Within LAK on r²SCAN geometries, an In atom (neighbours O at 2.13, 2.14, 2.18 and 2.20 Å; nearest metal Zn at 3.16 Å; 2.08 Å from the defect) with the most spin in its sphere at an O vacancy (charge +1; the missing O was bonded to 2 In and 2 Zn; nearest metals Zn at 2.0 Å, In at 2.1 Å, In at 2.4 Å, Zn at 2.8 Å and In at 3.4 Å) in amorphous oxide with a metal composition of In:Ga:Zn = 2:1:3 (remark: a learned potential made the glass; it may ionize in a larger cell; this form is never the stable one in HSE06) is found to have a N<sub>s</sub>↑ − N<sub>s</sub>↓ in the atom's PAW sphere of 0.134 electrons, an on-site p spin magnetisation within the PAW radius of 0.064 electrons and an atomic d spin population ρ<sub>d</sub> within the PAW radius of 0.002 electrons. Within LAK on r²SCAN geometries, an O atom (neighbours Ga at 1.81 Å (which has 4 O), Zn at 1.91 Å (4 O), Zn at 1.96 Å (5 O); 5.08 Å from the defect) at interstitial H (charge 0; as H on metal; nearest metals Zn at 1.7 Å, Zn at 1.8 Å, Zn at 2.1 Å, Ga at 3.3 Å and Ga at 3.5 Å) in amorphous Ga-Zn-O with Ga:Zn = 2:1 (remark: a learned potential made the glass; this form is never the stable one in HSE06) is found to have a N<sub>s</sub>↑ − N<sub>s</sub>↓ in the atom's PAW sphere of 0.003 electrons and an on-site p spin magnetisation within the PAW radius of 0.072 electrons. Within r2SCAN meta-GGA, an O atom (neighbours Ga at 1.89 Å (which has 3 O), Ga at 1.91 Å (4 O), Zn at 2.07 Å (4 O), In at 2.48 Å (6 O); 3.22 Å from the defect) at an O vacancy (charge +1; the missing O was bonded to 2 Ga and 1 Zn; nearest metals Ga at 1.7 Å, Zn at 2.9 Å, Ga at 3.0 Å, Ga at 3.1 Å and Ga at 3.3 Å) in amorphous oxide with a metal composition of In:Ga:Zn = 1:3:2 (remark: a learned potential made the glass; this form is never the stable one in HSE06) is found to have a N<sub>s</sub>↑ − N<sub>s</sub>↓ in the atom's PAW sphere of 0.006 electrons and an on-site p spin magnetisation within the PAW radius of 0.048 electrons. Within r2SCAN meta-GGA, an O atom (neighbours Ga at 1.91 Å (which has 3 O), Zn at 2.12 Å (4 O), In at 2.21 Å (4 O), In at 2.27 Å (5 O); 2.45 Å from the defect) at an O vacancy (charge +1; the missing O was bonded to 2 In and 1 Ga; nearest metals Ga at 1.7 Å, In at 2.0 Å, In at 2.3 Å, Ga at 3.3 Å and Zn at 3.8 Å) in low-density non-crystalline InGaZnO<sub>4</sub> (mass density 4.75 g/cm³) (remark: a learned potential made the glass; this form is never the stable one in HSE06) is found to have a N<sub>s</sub>↑ − N<sub>s</sub>↓ in the atom's PAW sphere of 0.009 electrons and an on-site p spin magnetisation within the PAW radius of 0.061 electrons. Within LAK on r²SCAN geometries, a Zn atom (neighbours O at 1.89, 1.93, 1.95 and 1.95 Å; nearest metal Zn at 2.73 Å; 4.03 Å from the defect) at interstitial H (charge 0; as H on metal; nearest metals Zn at 1.7 Å, Zn at 2.0 Å, Zn at 2.2 Å, Zn at 2.7 Å and Zn at 2.8 Å) in amorphous In-Zn-O with In:Zn = 1:3 (remark: a learned potential made the glass; the structure isn't a minimum in HSE06; this form is never the stable one in HSE06) is found to have a N<sub>s</sub>↑ − N<sub>s</sub>↓ in the atom's PAW sphere of 0.001 electrons, an on-site p spin magnetisation within the PAW radius of 0.004 electrons and an atomic d spin population ρ<sub>d</sub> within the PAW radius of 0.008 electrons. Within LAK on r²SCAN geometries, an In atom (neighbours O at 2.09, 2.13, 2.15, 2.60 and 2.61 Å; nearest metal Zn at 3.04 Å; 2.01 Å from the defect) with the most spin in its sphere at an O vacancy (charge +1; the missing O was bonded to 2 In and 2 Zn; nearest metals Zn at 1.8 Å, Zn at 1.9 Å, In at 2.0 Å, In at 2.4 Å and Ga at 3.7 Å) in amorphous oxide with a metal composition of In:Ga:Zn = 2:1:1 (remark: a learned potential made the glass; it may ionize in a larger cell; this form is never the stable one in HSE06) is found to have a N<sub>s</sub>↑ − N<sub>s</sub>↓ in the atom's PAW sphere of 0.065 electrons, an on-site p spin magnetisation within the PAW radius of 0.038 electrons and an atomic d spin population ρ<sub>d</sub> within the PAW radius of 0.003 electrons. Within HSE06 on r²SCAN geometries, a Ga atom (neighbours O at 1.83, 1.94, 2.04 and 2.10 Å; nearest metal Ga at 2.71 Å; 1.73 Å from the defect) with the most spin in its sphere at an O vacancy (charge +1; the missing O was bonded to 1 In and 2 Ga; nearest metals Ga at 1.7 Å, Ga at 1.7 Å, In at 2.6 Å, In at 3.6 Å and In at 3.9 Å) in amorphous In-Ga oxide (In:Ga = 1:1) (remark: a learned potential made the glass; this form is never the stable one in HSE06) is found to have a N<sub>s</sub>↑ − N<sub>s</sub>↓ in the atom's PAW sphere of 0.075 electrons, an on-site p spin magnetisation within the PAW radius of 0.089 electrons and an atomic d spin population ρ<sub>d</sub> within the PAW radius of 0.011 electrons. Within HSE06 on r²SCAN geometries, a Zn atom (neighbours O at 2.01, 2.01 and 2.13 Å; nearest metal Ga at 2.68 Å; 3.33 Å from the defect) at an O vacancy holding one H (charge 0; as H on metal; the missing O was bonded to 2 Ga and 2 Zn; nearest metals Ga at 1.8 Å, Zn at 2.6 Å, Zn at 2.8 Å, Zn at 3.3 Å and Ga at 3.4 Å) in amorphous Ga-Zn-O with Ga:Zn = 1:2 (remark: a learned potential made the glass; this form is never the stable one in HSE06) is found to have a N<sub>s</sub>↑ − N<sub>s</sub>↓ in the atom's PAW sphere of 0.061 electrons, an on-site p spin magnetisation within the PAW radius of 0.053 electrons and an atomic d spin population ρ<sub>d</sub> within the PAW radius of 0.011 electrons. Within r2SCAN meta-GGA, an In atom (neighbours O at 2.10, 2.11, 2.18, 2.19 and 2.26 Å; nearest metal Ga at 3.17 Å; 5.65 Å from the defect) at an O vacancy (charge +1; the missing O was bonded to 1 In and 3 Zn; nearest metals In at 2.0 Å, Zn at 2.4 Å, Zn at 2.5 Å, Zn at 2.7 Å and Zn at 3.7 Å) in amorphous oxide with a metal composition of In:Ga:Zn = 5:1:6 (remark: a learned potential made the glass; this form is never the stable one in HSE06) is found to have a N<sub>s</sub>↑ − N<sub>s</sub>↓ in the atom's PAW sphere of 0.004 electrons, an on-site p spin magnetisation within the PAW radius of 0.002 electrons and an atomic d spin population ρ<sub>d</sub> within the PAW radius of 0.001 electrons. Within HSE06 on r²SCAN geometries, an O atom (neighbours Ga at 1.88 Å (which has 4 O), In at 2.08 Å (6 O), In at 2.16 Å (5 O); 3.24 Å from the defect) at an O vacancy holding two H (charge +1; as H2; the missing O was bonded to 1 In, 2 Ga and 1 Zn; nearest metals Ga at 2.1 Å, Ga at 2.3 Å, In at 2.4 Å, Zn at 2.8 Å and Ga at 3.4 Å) in amorphous In-Ga-Zn oxide (In:Ga:Zn = 2:3:1) (remark: a learned potential made the glass; this form is never the stable one in HSE06) is found to have a N<sub>s</sub>↑ − N<sub>s</sub>↓ in the atom's PAW sphere of 0.012 electrons and an on-site p spin magnetisation within the PAW radius of 0.041 electrons. Within HSE06 on r²SCAN geometries, a Ga atom (neighbours O at 1.80, 1.83 and 1.84 Å; nearest metal Ga at 2.59 Å; 1.89 Å from the defect) at an O vacancy holding one H (charge 0; as H on metal; the missing O was bonded to 3 Ga; nearest metals Ga at 1.9 Å, Ga at 1.9 Å, Ga at 2.0 Å, Ga at 3.6 Å and Zn at 3.7 Å) in amorphous Ga-Zn-O with Ga:Zn = 5:1 (remark: a learned potential made the glass; this form is never the stable one in HSE06) is found to have a N<sub>s</sub>↑ − N<sub>s</sub>↓ in the atom's PAW sphere of 0.062 electrons, an on-site p spin magnetisation within the PAW radius of 0.079 electrons and an atomic d spin population ρ<sub>d</sub> within the PAW radius of 0.017 electrons. A Zn atom (neighbours O at 1.86, 1.92 and 1.97 Å; nearest metal Zn at 2.84 Å; 1.97 Å from the defect) at an O vacancy (charge +1; the missing O was bonded to 1 Ga and 3 Zn; nearest metals Zn at 1.9 Å, Zn at 2.0 Å, Zn at 2.1 Å, Ga at 2.1 Å and Ga at 3.2 Å) in amorphous Ga-Zn-O with Ga:Zn = 1:1 was studied in r2SCAN meta-GGA (remark: a learned potential made the glass; this form is never the stable one in HSE06), where its N<sub>s</sub>↑ − N<sub>s</sub>↓ in the atom's PAW sphere equals 0.009 electrons, its on-site p spin magnetisation within the PAW radius equals 0.016 electrons and its atomic d spin population ρ<sub>d</sub> within the PAW radius equals 0.011 electrons. A Ga atom (neighbours O at 1.78, 1.85, 1.89 and 1.89 Å; nearest metal Zn at 3.06 Å; 3.43 Å from the defect) at an O vacancy holding one H (charge 0; as H on metal; the missing O was bonded to 2 Ga and 2 Zn; nearest metals Zn at 1.8 Å, Zn at 2.2 Å, Ga at 2.7 Å, Ga at 3.1 Å and Ga at 3.4 Å) in amorphous oxide with a metal composition of In:Ga:Zn = 1:3:6 was studied in LAK on r²SCAN geometries (remark: a learned potential made the glass; this form is never the stable one in HSE06), where its N<sub>s</sub>↑ − N<sub>s</sub>↓ in the atom's PAW sphere equals 0.002 electrons, its on-site p spin magnetisation within the PAW radius equals 0.002 electrons and its atomic d spin population ρ<sub>d</sub> within the PAW radius equals 0.001 electrons. An In atom (neighbours O at 2.07, 2.12, 2.14, 2.19 and 2.24 Å; nearest metal Zn at 3.04 Å; 3.31 Å from the defect) at interstitial H (charge 0; as H on metal; nearest metals Zn at 1.7 Å, Zn at 1.8 Å, Zn at 2.5 Å, Zn at 3.1 Å and In at 3.3 Å) in amorphous In-Zn-O with In:Zn = 1:2 was studied in r2SCAN meta-GGA (remark: a learned potential made the glass; the structure isn't a minimum in HSE06; this form is never the stable one in HSE06), where its N<sub>s</sub>↑ − N<sub>s</sub>↓ in the atom's PAW sphere equals -0.002 electrons, its on-site p spin magnetisation within the PAW radius equals -0.002 electrons and its atomic d spin population ρ<sub>d</sub> within the PAW radius equals 0.000 electrons. A Ga atom (neighbours O at 1.85, 1.86 and 1.92 Å; nearest metal Ga at 3.12 Å; 1.73 Å from the defect) with the most spin in its sphere at an O vacancy (charge +1; the missing O was bonded to 1 Ga and 2 Zn; nearest metals Ga at 1.7 Å, Zn at 1.9 Å, Zn at 2.3 Å, Zn at 3.3 Å and Zn at 3.6 Å) in amorphous Ga-Zn-O with Ga:Zn = 1:5 was studied in r2SCAN meta-GGA (remark: a learned potential made the glass; the structure isn't a minimum in HSE06; this form is never the stable one in HSE06), where its N<sub>s</sub>↑ − N<sub>s</sub>↓ in the atom's PAW sphere equals 0.090 electrons, its on-site p spin magnetisation within the PAW radius equals 0.104 electrons and its atomic d spin population ρ<sub>d</sub> within the PAW radius equals 0.006 electrons. A Ga atom (neighbours O at 1.89, 1.91, 1.91, 1.93 and 2.08 Å; nearest metal Ga at 2.81 Å; 4.93 Å from the defect) at an O vacancy (charge +1; the missing O was bonded to 1 In, 1 Ga and 1 Zn; nearest metals Ga at 1.9 Å, Zn at 2.3 Å, In at 2.5 Å, Ga at 3.2 Å and Zn at 3.2 Å) in amorphous oxide with a metal composition of In:Ga:Zn = 1:2:1 was studied in r2SCAN meta-GGA (remark: a learned potential made the glass; this form is never the stable one in HSE06), where its N<sub>s</sub>↑ − N<sub>s</sub>↓ in the atom's PAW sphere equals 0.005 electrons, its on-site p spin magnetisation within the PAW radius equals 0.004 electrons and its atomic d spin population ρ<sub>d</sub> within the PAW radius equals 0.001 electrons.